Simulation summary

- CuGaHfSc in No. 216, neutral V_Hf, 32 atoms/cell: HSE electronic DOS in a window of about ±0.4 eV centered on the Fermi energy 0.470 states/eV per atom, spin polarisation in the vicinity of the Fermi level -8.95 %, M_tot per cell 1.47 μ_B, largest local spin magnetic moment μ_spin 0.328 μ_B
- AuSb in No. 225, neutral Ar_i, 32 atoms/cell: AM05 (remark: doubtful: the cells may differ in a second way, such as a distortion that only some of them made, so their differences needn't come from the stated change) electronic DOS in a window of about ±0.4 eV centered on the Fermi energy 0.381 states/eV per atom
- Ba5Ca5Sr2 in No. 12, K_Sr, on 1 of 6 sublattice sites: HSE electronic DOS in a window of about ±0.4 eV centered on the Fermi energy 1.226 states/eV per atom
- ordered In2Se0.25S0.75 in No. 8: r²SCAN electronic DOS in a window of about ±0.4 eV centered on the Fermi energy 0.222 states/eV per atom, highest zone-center phonon frequency of the computed cell 187.5 cm-1, formation energy referenced to the Cmcm phases of In2Se and In2S 2.855 meV/atom
- SnZr2 in No. 62, neutral V_Zr (site 1 of 2), 24 atoms/cell: GGA-PBEsol electronic DOS in a window of about ±0.4 eV centered on the Fermi energy 0.904 states/eV per atom
- Cu3Au-type MnNi3, Sn_Mn, doped with 25% tin: HSE electronic DOS in a window of about ±0.4 eV centered on the Fermi energy 0.282 states/eV per atom, spin polarisation in the vicinity of the Fermi level -20.42 %, M_tot per cell 19.81 μ_B, largest local spin magnetic moment μ_spin 3.986 μ_B
- CSc4Se3 in No. 65, neutral V_C, 32 atoms/cell: SOGGA electronic DOS in a window of about ±0.4 eV centered on the Fermi energy 0.421 states/eV per atom
- C15 NbCo2 in Fd-3m, Be substituting for Co, 1 in 16: GGA-PBEsol electronic DOS in a window of about ±0.4 eV centered on the Fermi energy 1.417 states/eV per atom
- Cu7O12Sr in No. 204, N_O, on 1 of 24 sublattice sites: LDA electronic DOS in a window of about ±0.4 eV centered on the Fermi energy 0.640 states/eV per atom
- GaHf6Sb2 in No. 189, Bi_Sb, on 1 of 6 sublattice sites: r2SCAN+rVV10 electronic DOS in a window of about ±0.4 eV centered on the Fermi energy 0.347 states/eV per atom
- P2ScTi2Zr in No. 107: GGA-PBEsol electronic DOS in a window of about ±0.4 eV centered on the Fermi energy 0.714 states/eV per atom
- MgZrGa2 in P4/mmm: SOGGA electronic DOS in a window of about ±0.4 eV centered on the Fermi energy 0.333 states/eV per atom
- ordered Ba0.5Ca0.5Au5 in No. 47, neutral V_Au (site 1 of 5), 24 atoms/cell: mBEEF electronic DOS in a window of about ±0.4 eV centered on the Fermi energy 0.322 states/eV per atom
- TiTaPtAl3 in Amm2, Ni substituting for Pt, 1 in 6: GGA-PBEsol electronic DOS in a window of about ±0.4 eV centered on the Fermi energy 0.497 states/eV per atom
- Mo6Se8Y in No. 148: HSE electronic DOS in a window of about ±0.4 eV centered on the Fermi energy 0.277 states/eV per atom
- KS2Ti in No. 160, neutral V_Ti, 28 atoms/cell: HSE electronic DOS in a window of about ±0.4 eV centered on the Fermi energy 0.281 states/eV per atom
- AlY6Zn5 in No. 65, neutral V_Zn (site 3 of 3), 36 atoms/cell: GGA-PBEsol electronic DOS in a window of about ±0.4 eV centered on the Fermi energy 0.863 states/eV per atom
- Ti5WZn2 in No. 139: HSE electronic DOS in a window of about ±0.4 eV centered on the Fermi energy 0.816 states/eV per atom
- Ti2Si in I4/mcm: mBEEF electronic DOS in a window of about ±0.4 eV centered on the Fermi energy 0.574 states/eV per atom
- delta-AuSn in P63/mmc, Si substituting for Sn, 12.5% Si: HSE electronic DOS in a window of about ±0.4 eV centered on the Fermi energy 0.310 states/eV per atom
- NbRu6Ta2Ti3 in No. 99, neutral V_Ta (next to 8 Ru, 4 Ta and 2 Ti), 24 atoms/cell: r²SCAN electronic DOS in a window of about ±0.4 eV centered on the Fermi energy 0.381 states/eV per atom
- AsMo in No. 187: SCAN electronic DOS in a window of about ±0.4 eV centered on the Fermi energy 0.431 states/eV per atom
- FeNb2Te5S in Cm: rVV10 electronic DOS in a window of about ±0.4 eV centered on the Fermi energy 0.529 states/eV per atom, spin polarisation in the vicinity of the Fermi level -29.54 %, largest local spin magnetic moment μ_spin 2.365 μ_B
- Au3Sn2Sb2 in C2/m: r2SCAN+SOC electronic DOS in a window of about ±0.4 eV centered on the Fermi energy 0.400 states/eV per atom